First-principles data

CoVMoO7 [P-1] | r2SCAN+U | theoretical density 4.03 g/cm³ | formation energy ΔEcp relative to the most competing phases 36 meV/atom
Li2Ag2Sn [R3m] | r²SCAN | theoretical density 6.60 g/cm³ | cohesion energy 2.67 eV atom⁻¹ | DOS at the Fermi level 0.242 per eV per atom
cubic Br6 Tc1 Tl2 [No. 225] | r²SCAN | theoretical density 5.85 g/cm³ | formation energy ΔEcp relative to the most competing phases -75 meV/atom | cohesion energy 2.88 eV atom⁻¹
LiCrMoCl7 [C2] | r²SCAN | theoretical density 2.99 g/cm³ | formation energy ΔEcp relative to the most competing phases 32 meV/atom | cohesion energy 3.46 eV atom⁻¹
Ti5Se4 [I4/m] | PBE | theoretical density 5.59 g/cm³ | formation energy ΔEcp relative to the most competing phases -25 meV/atom | cohesion energy 5.16 eV atom⁻¹ | DOS at the Fermi level 0.79 per eV per atom
tetragonal Co1 Ni7 [No. 123] | PBE | theoretical density 8.95 g/cm³ | formation energy ΔEcp relative to the most competing phases 3 meV/atom | cohesion energy 4.79 eV atom⁻¹ | DOS at the Fermi level 1.47 per eV per atom
orthorhombic Fe2 Hf1 Si2 [No. 57] | PBE | theoretical density 8.74 g/cm³ | formation energy ΔEcp relative to the most competing phases 2 meV/atom | cohesion energy 5.73 eV atom⁻¹ | DOS at the Fermi level 0.49 per eV per atom
monoclinic Ba2 Bi1 La1 O6 [No. 14] | r²SCAN | theoretical density 7.00 g/cm³ | formation energy ΔEcp relative to the most competing phases -84 meV/atom | cohesion energy 5.33 eV atom⁻¹
V5OsBeSi [Pmm2] | r²SCAN | theoretical density 8.03 g/cm³ | cohesion energy 5.39 eV atom⁻¹ | DOS at the Fermi level 0.89 per eV per atom
alpha-lead tin fluoride | r²SCAN | theoretical density 6.84 g/cm³ | cohesion energy 4.09 eV atom⁻¹; vs measured: density 6.57 g/cm³ (tetragonal, X-ray density)
trigonal Cl6 Th1 Tl2 [No. 149] | r2SCAN+rVV10 | theoretical density 4.77 g/cm³ | cohesion energy 3.99 eV atom⁻¹
monoclinic Si4 U5 [No. 12] | r²SCAN | theoretical density 12.85 g/cm³ | cohesion energy 5.45 eV atom⁻¹ | DOS at the Fermi level 1.11 per eV per atom
monoclinic C2 I7 Y6 [No. 12] | r2SCAN+rVV10 | theoretical density 5.46 g/cm³ | formation energy ΔEcp relative to the most competing phases -9 meV/atom | cohesion energy 4.75 eV atom⁻¹ | DOS at the Fermi level 0.26 per eV per atom
Pb2HgCrO6 [Cmc21] | r²SCAN | theoretical density 7.50 g/cm³ | formation energy ΔEcp relative to the most competing phases 78 meV/atom | cohesion energy 4.01 eV atom⁻¹
TaMoN2 [P4/mmm] | PBE | theoretical density 12.06 g/cm³ | formation energy ΔEcp relative to the most competing phases 309 meV/atom | cohesion energy 6.72 eV atom⁻¹ | DOS at the Fermi level 0.55 per eV per atom
tetragonal Ag1 Gd1 Sb2 [No. 129] | r²SCAN | theoretical density 8.47 g/cm³ | formation energy ΔEcp relative to the most competing phases -33 meV/atom | cohesion energy 3.70 eV atom⁻¹ | DOS at the Fermi level 0.21 per eV per atom
rhombohedral MnCl3 (manganese(III) chloride) [No. 167] | r2SCAN+U | theoretical density 3.01 g/cm³ | formation energy ΔEcp relative to the most competing phases 83 meV/atom | DOS at the Fermi level 0.26 per eV per atom
monoclinic Au7 Na11 Pt2 [No. 8] | r²SCAN | theoretical density 8.05 g/cm³ | cohesion energy 2.67 eV atom⁻¹ | DOS at the Fermi level 0.254 per eV per atom
orthorhombic Cl1 I4 Na5 [No. 36] | PBE | theoretical density 3.22 g/cm³ | formation energy ΔEcp relative to the most competing phases 21 meV/atom | cohesion energy 2.58 eV atom⁻¹
orthorhombic K2 Pd1 Te2 [No. 71] | r2SCAN+rVV10 | theoretical density 4.58 g/cm³ | formation energy ΔEcp relative to the most competing phases -32 meV/atom | cohesion energy 3.19 eV atom⁻¹
monoclinic Er2Si2O7 (erbium disilicate) [No. 12] | r²SCAN | theoretical density 5.97 g/cm³ | formation energy ΔEcp relative to the most competing phases -24 meV/atom; vs measured: density 5.78 g/cm³ (type C (monoclinic), powder, 293 K, pycnometer)
orthorhombic Mn2 O6 Pb1 Th1 [No. 26] | r2SCAN+rVV10 | theoretical density 8.92 g/cm³ | formation energy ΔEcp relative to the most competing phases 38 meV/atom | cohesion energy 5.91 eV atom⁻¹ | DOS at the Fermi level 0.11 per eV per atom
tetragonal Al2 Be1 S4 [No. 111] | r²SCAN | theoretical density 2.39 g/cm³ | formation energy ΔEcp relative to the most competing phases 17 meV/atom | cohesion energy 4.49 eV atom⁻¹
cubic Ba2InTaO6 (barium indium tantalate) [No. 225] | r²SCAN | theoretical density 7.73 g/cm³ | formation energy ΔEcp relative to the most competing phases -87 meV/atom | cohesion energy 6.13 eV atom⁻¹
tetragonal K2PtCl4 (potassium tetrachloroplatinate) [No. 123] | r2SCAN+rVV10 | theoretical density 3.52 g/cm³ | formation energy ΔEcp relative to the most competing phases 16 meV/atom | cohesion energy 3.50 eV atom⁻¹; vs measured: density 3.38 g/cm³
monoclinic K2SnBr6 (potassium hexabromostannate) [No. 7] | r2SCAN+rVV10 | theoretical density 3.57 g/cm³ | formation energy ΔEcp relative to the most competing phases 81 meV/atom | cohesion energy 2.86 eV atom⁻¹; vs measured: K2SnBr6 (phase not stated): density 3.783 g/cm³
tetragonal C8 Ge2 U9 [No. 139] | PBE | theoretical density 13.11 g/cm³ | formation energy ΔEcp relative to the most competing phases 34 meV/atom | cohesion energy 6.80 eV atom⁻¹ | DOS at the Fermi level 1.78 per eV per atom
cubic Br1 Se1 W1 [No. 216] | r2SCAN+D4 | theoretical density 8.62 g/cm³ | formation energy ΔEcp relative to the most competing phases 66 meV/atom
cubic Ga3 Nd4 Zn1 [No. 229] | r²SCAN | theoretical density 7.05 g/cm³ | DOS at the Fermi level 0.637 per eV per atom
Cs9I7 [C2/m] | r²SCAN | theoretical density 3.23 g/cm³ | cohesion energy 2.45 eV atom⁻¹
LaMnCuGe2 [I-4m2] | r²SCAN | theoretical density 7.06 g/cm³ | formation energy ΔEcp relative to the most competing phases 18 meV/atom | cohesion energy 4.37 eV atom⁻¹ | DOS at the Fermi level 0.39 per eV per atom
AuVF7 [Pm] | r2SCAN+U | theoretical density 4.66 g/cm³